F at the asymmetric 31° grain boundary (-5 -3 4)/(-3 2 1) in θ-CuAl2, lowest arrangement found, 3.63 solute atoms per nm² / r²SCAN (remark: the solute changed the boundary's structure; may depend on the cell's size) / minimum F–Al separation 1.76 angstrom / ⟨V_Voronoi⟩ of solute F 14.8 Å³
AuAl2 (Fm-3m), F trapped at a vacancy of Al, F next to 1 Al / r²SCAN / d_min(F-Al) 1.76 angstrom / F–vacancy distance (vacancy on the nearest ideal Al site) 1.24 angstrom
aluminum (Fm3̄m), Ti-F complex (substitutional Ti and off-center substitutional F on two Al sites), 108-site supercell, pair separation 4.97 Å, lattice-site separation 3.99 Å, no common host neighbors, F coordinated by 3 Al / r²SCAN / d_min(F-Al) 1.94 angstrom / off-center displacement of F 1.53 angstrom
interstitially dissolved F at the Σ3 (112)[11̄0] symmetric tilt grain boundary in CsCl-type NiAl, solute coverage 4.98 atoms/nm² / r²SCAN (remark: the solute changed the boundary's structure) / minimum F–Al separation 1.91 angstrom / minimum F–Ni separation 2.16 angstrom / QTAIM (Bader) atomic charge of the F solute -1.05 e / additional expansion perpendicular to the boundary plane vs. the clean boundary 0.65 angstrom
ScAl (Pm3̄m), fluorine hopping between interstitial positions, highest-energy TS for 3D migration, F coordination: 1 Al + 2 Sc / r²SCAN / d_min(F-Al) 1.81 angstrom / d_min(F-Sc) 2.07 angstrom / distance between the F atom and the closest Al site of the perfect lattice 1.44 angstrom / fluorine hopping distance 2.38 angstrom
RhAl (Pm-3m), interstitial F, most stable site, F next to 2 Al / r²SCAN / d_min(F-Al) 1.77 angstrom / distance between the F atom and the closest Al site of the perfect lattice 1.49 angstrom
platinum dialuminide (Fm3̄m), bound F–vacancy pair, with the vacancy on the Pt site,, nearest neighbors of F: 2 Al / r²SCAN / d_min(F-Al) 1.88 angstrom / F–vacancy distance (vacancy on the nearest ideal Pt site) 1.15 angstrom
D023 Al3Zr(114) / 7.7 F atoms per nm² / D023 Al3Zr(114) junction, stack given from the bottom upwards, close-packed rows parallel, two leads in alignment / r²SCAN (remark: an idealized interface) / minimum F–Al separation 1.72 angstrom / minimum F–Zr separation 2.11 angstrom
niobium trialuminide (I4/mmm), bound F–vacancy pair, with the vacancy on the Al site,, lowest-energy Al site, F coordinated by 1 Al and 2 Nb / r²SCAN / d_min(F-Al) 1.88 angstrom / d_min(F-Nb) 2.29 angstrom / F–vacancy distance (vacancy on the nearest ideal Al site) 1.09 angstrom
titanium aluminide (P4/mmm), fluorine hopping between interstitial positions, highest-energy TS for 3D migration, F coordination: 1 Al + 2 Ti / r²SCAN (remark: run without spin, though r2SCAN would give the crystal moments) / d_min(F-Al) 1.76 angstrom / d_min(F-Ti) 2.02 angstrom / distance between the F atom and the closest Al site of the perfect lattice 1.37 angstrom / fluorine hopping distance 1.58 angstrom
cobalt aluminide (Pm3̄m), Fᵢ, most favorable position, F surrounded by 2 Al and 2 Co atoms / r²SCAN (remark: run without spin, though r2SCAN would give the crystal moments) / d_min(F-Al) 1.86 angstrom / d_min(F-Co) 1.86 angstrom / distance between the F atom and the closest Co site of the perfect lattice 1.49 angstrom